Computed values

We ran r²SCAN+rVV10 on the Al-terminated Ti<sub>2</sub>AlC(0001) (211 MAX structure)/tungsten(110) interface and found that its separation work is 4.80 J m⁻², its W<sub>adh</sub> (upper limit 2 × metal surface energy) is 4.80 J m⁻², its equilibrium contact angle is 76.9 deg and its film–substrate separation is 2.13 Å.